According to HSE06, 1T-HfS2 (monolayer, free-standing), defect: Pd adatom (remark: such sites, shapes and spins missed their lab check) has a height of the Pd atom above the sheet's outer atomic plane (charge +1) of 1.25 Å, a Bader charge of the Pd atom (charge +1) of 0.38 e, a net spin moment (charge 0) of 0.0 μB, a distance from the Pd atom to its nearest neighbour, S (charge 0) of 2.36 Å, a height of the Pd atom above the sheet's outer atomic plane (charge 0) of 0.69 Å and a Bader charge of the Pd atom (charge 0) of -0.02 e.